Crystal & Symmetry & Functional & Calculated energy band gap [eV] \\
\hline
O3SrV & No. 11 & GW (G0W0@r2SCAN) & 2.3 \\